First-principles data

Within DFT-PBEsol, an ultrathin sheet of BiSb5Se9 (+2.4% in-plane uniaxial strain perpendicular to the shortest lattice vector, other dimensions fixed) is found to have an electron effective mass m* of 0.11 m_e.

tetragonal HfO6Pb2Zr in No. 99 was studied in DFT-PBE (remark: doubtful), where its calculated minimum direct energy gap equals 2.690 eV.